DFT results

formula; space group; functional; shear modulus of elasticity [GPa]; E [GPa]; negative ratio of transverse to axial strain; mass per unit volume [g/cm3]; bulk modulus [GPa]; universal anisotropy
Ge5La2Pd3; Ibam, no. 72; r2SCAN meta-GGA; 47.9; 125; 0.30; 8.15; 106; 0.13